DFT results

formula	space group	system	method	remark	result	measured
monoclinic magnesium zinc oxide MgZn3O4	Cm	biaxially strained by -4.5% in the (100) plane	PBE	-	maximum first-shell bond length around oxygen 1.981 Å; (100) out-of-plane strain 3.980 %	-
aluminum antimonide AlSb	-	-	r²SCAN+rVV10	-	reciprocal of the direction-averaged inverse hole effective mass 0.200 m_0	hole mass = 0.4 m_e (zincblende, 300 K)
Sc4SeS5	-	two-dimensional structure	PBEsol0	-	calculated minimum direct band gap 2.772 eV	-
trigonal ZrSi5C6	P3m1	-	SevenNet-0 (machine-learned potential)	doubtful: the cell is unstable against strain in DFT	VRH shear modulus G 78.38 GPa; E_VRH 208.4 GPa; elastic stiffness c11 348.7 GPa; elastic stiffness c12 133.2 GPa; elastic stiffness c13 117.0 GPa; elastic stiffness c33 399.1 GPa	-
CsPbBr3	I4/mcm	-	LDA	doubtful: it includes the strain energy of another functional's geometry	relative energy vs. the Pnma polymorph 21.11 meV/atom	-
orthorhombic GaAl3As3Sb	Ima2	-	HSE06+D3(BJ)	-	calculated minimum direct band gap 1.298 eV	-
tetragonal potassium strontium iodide KSrI3	P4/mbm	-	PBE	doubtful	reciprocal of the direction-averaged inverse hole effective mass 1.035 m_0	-
Au2AgGe	P-6m2	-	PET-OMat-S (machine-learned potential)	-	lowest optical phonon frequency at Γ (imaginary shown as negative) 69.04 cm⁻¹	-
orthorhombic magnesium zinc fluoride Mg3ZnF8	Pmmm	-	PBEsol	-	VRH shear modulus G 46.13 GPa; E_VRH 120.6 GPa	-
VW2MoS8	P3m1	at 2 GPa	PBE	-	density of electronic states g(E) within roughly 0.4 eV on either side of the Fermi level 0.159 states/eV per atom; spin polarization ratio near the Fermi energy -20.64 %; maximum local spin moment 0.776 Bohr magnetons	-
monoclinic In4B2As3Sb3	C2	-	r²SCAN+rVV10	doubtful: it includes the strain energy of another functional's geometry	ΔE_f 0.00 eV atom⁻¹	-
MoW3Te8	Imm2	-	rev-vdW-DF2	-	ΔE_f -0.10 eV atom⁻¹	-